First-principles data

| Compound | Case | Method | Remark | Result |
|---|---|---|---|---|
| wurtzite Zn0.67Mg0.33O with Ce on 2.08% of the cation sites and compensating vacancies on 2.08% of the cation sites | stress-free, one quasi-random Zn30Mg16CeO48 cell, lowest unconstrained path found for polarization reversal in 48 formula units | HSE06 on r2SCAN+rVV10 geometries | not checked against measurements; its saddle is one of uniform reversal | polarisation switching barrier 63.5 meV per formula unit |
| polar orthorhombic (Pca21) HfO<sub>2</sub> with Y on 6.25% of the cation sites and Nb on 6.25% of the cation sites | film orientation (001), biaxial strain +2%, one Hf<sub>28</sub>Y<sub>2</sub>Nb<sub>2</sub>O<sub>64</sub> SQS, switching path: uniform, polar ↔ spacer layer swap | LDA | not checked against measurements | polarisation switching barrier 22.4 meV per formula unit; end-point energy difference of the switching path (final minus initial) at fixed dopant arrangement -1.5 meV per formula unit; spontaneous polarization P<sub>s</sub> (half the switched charge along c) 50.2 μC/cm² |
| polar o-ZrO<sub>2</sub> with 3.12% of the cations replaced by Be and 1.56% of the O sites left vacant as compensation | ε = -2% (biaxial), (001) film, Zr<sub>31</sub>BeO<sub>63</sub> SQS supercell, uniform P reversal, oxygen moving across the cation planes via a Pbcm structure | PBEsol | not checked against measurements | polarisation switching barrier 121.9 meV per formula unit; end-point energy difference of the switching path (final minus initial) at fixed dopant arrangement 10.3 meV per formula unit; spontaneous polarization P<sub>s</sub> (half the switched charge along c) 70.4 μC/cm² |
| polar orthorhombic (Pca21) HfO2 with Y on 6.25% of the cation sites and compensating vacancies on 1.56% of the O sites | (111) film at -1% biaxial strain, one quasi-random Hf30Y2O63 cell, lowest unconstrained path found for polarization reversal in 32 formula units | LDA | not checked against measurements | polarisation switching barrier 40.1 meV per formula unit |
| polar orthorhombic (Pca21) ZrO<sub>2</sub> with Y on 6.25% of the cation sites and W on 3.12% of the cation sites | zero stress, single Zr<sub>29</sub>Y<sub>2</sub>WO<sub>64</sub> SQS, lowest-energy unconstrained switching path found, 32 f.u. reversed | LDA | not checked against measurements | polarisation switching barrier 23.3 meV per formula unit |
| polar orthorhombic (Pca21) ZrO<sub>2</sub> with Sr on 3.12% of the cation sites and Mo on 3.12% of the cation sites | fully relaxed, one Zr<sub>30</sub>SrMoO<sub>64</sub> SQS, uniform switching through the tetragonal P4_2/nmc structure | r2SCAN | not checked against measurements | polarisation switching barrier 22.7 meV per formula unit; end-point energy difference of the switching path (final minus initial) at fixed dopant arrangement -7.8 meV per formula unit; spontaneous polarization P<sub>s</sub> (half the switched charge along c) 48.3 μC/cm² |
| Gd-doped wurtzite GaN with Gd on 33.3% of cation sites | film orientation (0001), biaxial strain -3%, one Ga<sub>32</sub>Gd<sub>16</sub>N<sub>48</sub> SQS, switching path: uniform, via layered hexagonal | HSE06 on r2SCAN+rVV10 geometries | not checked against measurements | polarisation switching barrier 418.6 meV per formula unit |
| polar Pca2₁ phase of HfO<sub>2</sub> with 6.25 cat.% Y and H on 3.12% of anion sites | zero stress, single Hf<sub>30</sub>Y<sub>2</sub>O<sub>62</sub>H<sub>2</sub> SQS, lowest-energy unconstrained switching path found, 32 f.u. reversed | LDA | not checked against measurements | polarisation switching barrier 45.5 meV per formula unit |
| wurtzite AlN with Ga on 8.33% of the cation sites and Y on 8.33% of the cation sites | stress-free, one quasi-random Al40Ga4Y4N48 cell, lowest unconstrained path found for polarization reversal in 48 formula units | PBEsol | not checked against measurements | polarisation switching barrier 76.8 meV per formula unit |
| Pca2_1 ZrO<sub>2</sub> with 12.5 cat.% Al clustered on adjacent cation sites and compensating V_O on 3.12% of O sites | uniform P → −P switching, O through the cation planes via Pbcm, unstressed Zr<sub>28</sub>Al<sub>4</sub>O<sub>62</sub> cell | r2SCAN | not checked against measurements | polarisation switching barrier 147.5 meV per formula unit; end-point energy difference of the switching path (final minus initial) at fixed dopant arrangement 0.9 meV per formula unit; spontaneous polarization P<sub>s</sub> (half the switched charge along c) 83.3 μC/cm² |
| GaN (wurtzite), Ca content 8.33% and Nb content 4.17% of cation sites | zero external stress, single Ga<sub>42</sub>Ca<sub>4</sub>Nb<sub>2</sub>N<sub>48</sub> SQS cell, concerted ferroelectric switching via layered hexagonal geometry | r2SCAN | not checked against measurements | polarisation switching barrier 381.0 meV per formula unit; end-point energy difference of the switching path (final minus initial) at fixed dopant arrangement 4.6 meV per formula unit; spontaneous polarization P<sub>s</sub> (half the switched charge along c) 126.0 μC/cm² |
| polar orthorhombic Hf<sub>0.5</sub>Zr<sub>0.5</sub>O<sub>2</sub> with Sn substituting for 6.25% of the cations | film orientation (111), biaxial strain +2%, one Hf<sub>15</sub>Zr<sub>15</sub>Sn<sub>2</sub>O<sub>64</sub> SQS, switching path: uniform, polar ↔ spacer layer swap | r2SCAN | not checked against measurements; another path to the same state is lower | polarisation switching barrier 27.9 meV per formula unit |
| polar orthorhombic (Pca21) Hf0.75Zr0.25O2 with Si on 3.12% of the cation sites | stress-free, one quasi-random Hf23Zr8SiO64 cell, uniform polarization reversal with the polar and spacer layers swapping roles | PBEsol | not checked against measurements; another path to the same state is lower | polarisation switching barrier 66.7 meV per formula unit |
| zirconium-doped wurtzite AlN (6.25% of the cation sites) with 2.08% compensating cation vacancies | (0001) thin film, -3% epitaxial strain, one Al<sub>44</sub>Zr<sub>3</sub>N<sub>48</sub> SQS supercell, lowest unconstrained path found for ferroelectric switching of 48 f.u. | LDA | not checked against measurements | polarisation switching barrier 75.4 meV per formula unit |
| polar o-ZrO<sub>2</sub> with 6.25% of the cations replaced by Nd and 1.56% of the O sites left vacant as compensation | film orientation (001), biaxial strain 0%, one Zr<sub>30</sub>Nd<sub>2</sub>O<sub>63</sub> SQS, switching path: uniform, polar ↔ spacer layer swap | r2SCAN | not checked against measurements | polarisation switching barrier 31.7 meV per formula unit; end-point energy difference of the switching path (final minus initial) at fixed dopant arrangement 21.5 meV per formula unit; spontaneous polarization P<sub>s</sub> (half the switched charge along c) 43.9 μC/cm² |
| polar orthorhombic (Pca21) HfO<sub>2</sub> with Sc on 12.5% of the cation sites and W on 6.25% of the cation sites | zero stress, single Hf<sub>26</sub>Sc<sub>4</sub>W<sub>2</sub>O<sub>64</sub> SQS, lowest-energy unconstrained switching path found, 32 f.u. reversed | r2SCAN | not checked against measurements | polarisation switching barrier 35.1 meV per formula unit |
| polar o-HfO<sub>2</sub> with 12.5% of the cations replaced by Sc and 3.12% of the O sites left vacant as compensation | film orientation (111), biaxial strain 0%, one Hf<sub>28</sub>Sc<sub>4</sub>O<sub>62</sub> SQS, switching path: uniform, polar ↔ spacer layer swap | PBEsol | not checked against measurements | polarisation switching barrier 60.0 meV per formula unit; end-point energy difference of the switching path (final minus initial) at fixed dopant arrangement 28.7 meV per formula unit; spontaneous polarization P<sub>s</sub> (half the switched charge along c) 45.3 μC/cm² |
| polar orthorhombic (Pca21) HfO<sub>2</sub> with Sc on 6.25% of the cation sites and V on 6.25% of the cation sites | fully relaxed, one Hf<sub>28</sub>Sc<sub>2</sub>V<sub>2</sub>O<sub>64</sub> SQS, uniform switching through the tetragonal P4_2/nmc structure | HSE06 on r2SCAN+rVV10 geometries | not checked against measurements; the tetragonal structure is distorted | polarisation switching barrier 24.0 meV per formula unit |
| AlN (wurtzite), Mg content 16.7% and Ti content 16.7% of cation sites | film orientation (0001), biaxial strain +2%, one Al<sub>32</sub>Mg<sub>8</sub>Ti<sub>8</sub>N<sub>48</sub> SQS, switching path: uniform, via layered hexagonal | PBEsol | not checked against measurements | polarisation switching barrier 96.4 meV per formula unit; end-point energy difference of the switching path (final minus initial) at fixed dopant arrangement -2.0 meV per formula unit; spontaneous polarization P<sub>s</sub> (half the switched charge along c) 110.6 μC/cm² |
| GaN (wurtzite), Mg content 8.33% and Zr content 8.33% of cation sites | film orientation (0001), biaxial strain +2%, one Ga<sub>40</sub>Mg<sub>4</sub>Zr<sub>4</sub>N<sub>48</sub> SQS, switching path: uniform, via layered hexagonal | r2SCAN | not checked against measurements | polarisation switching barrier 342.7 meV per formula unit; end-point energy difference of the switching path (final minus initial) at fixed dopant arrangement 1.5 meV per formula unit; spontaneous polarization P<sub>s</sub> (half the switched charge along c) 117.2 μC/cm² |
| polar o-ZrO<sub>2</sub> with 6.25% of the cations replaced by Mg and 3.12% of the O sites left vacant as compensation | film orientation (001), biaxial strain +2%, one Zr<sub>30</sub>Mg<sub>2</sub>O<sub>62</sub> SQS, switching path: uniform, polar ↔ spacer layer swap | r2SCAN+rVV10 | not checked against measurements; the path passes a structure below both polar states | polarisation switching barrier 21.1 meV per formula unit |
| polar o-Hf<sub>0.5</sub>Zr<sub>0.5</sub>O<sub>2</sub> with 6.25% of the cations replaced by Mg and 3.12% of the O sites left vacant as compensation | ε = +2% (biaxial), (001) film, Hf<sub>15</sub>Zr<sub>15</sub>Mg<sub>2</sub>O<sub>62</sub> SQS supercell, uniform P reversal, oxygen moving across the cation planes via a Pbcm structure | HSE06 on r2SCAN+rVV10 geometries | not checked against measurements | polarisation switching barrier 182.9 meV per formula unit |
| polar o-HfO<sub>2</sub> with 6.25% of the cations replaced by Sc and 1.56% of the O sites left vacant as compensation | film orientation (111), biaxial strain -3%, one Hf<sub>30</sub>Sc<sub>2</sub>O<sub>63</sub> SQS, switching path: uniform, polar ↔ spacer layer swap | r2SCAN | not checked against measurements | polarisation switching barrier 49.7 meV per formula unit; end-point energy difference of the switching path (final minus initial) at fixed dopant arrangement 18.0 meV per formula unit; spontaneous polarization P<sub>s</sub> (half the switched charge along c) 54.7 μC/cm² |
| AlN (wurtzite), In content 4.17% and Gd content 4.17% of cation sites | zero stress, single Al<sub>44</sub>In<sub>2</sub>Gd<sub>2</sub>N<sub>48</sub> SQS, lowest-energy unconstrained switching path found, 48 f.u. reversed | PBEsol | not checked against measurements | polarisation switching barrier 80.7 meV per formula unit |